Within r2SCAN+rVV10, against HSE06's band edges, interstitial H in CdZn2BeTe4 (Pmc21) is found to have a defect's deepest level, from the nearer band edge of 0.86 eV, a defect's donor level, below the conduction-band bottom of 1.68 eV, a defect's acceptor level, above the valence-band top of 0.86 eV and a formation energy of interstitial H⁺ at the valence-band top of 1.23 eV.
BiGe7O15F (#1) (spin-paired calculation) was studied in HSE, where its density equals 3.91 g/cm³.
Within r²SCAN, As6S5 (P1) is found to have an electronic permittivity by r2SCAN of 6.18.
chalcopyrite-ordered In0.5Ga0.5As was studied in HSE, where its calculated least direct gap equals 0.78 eV and its calculated band gap with spin-orbit coupling equals 0.66 eV. When In0.5Ga0.5As (alloy, F-43m) is measured, the band gap is 0.72 eV (polycrystal, 300 K, direct, n = 5e16 to 2.5e18 cm-3, photoconductivity).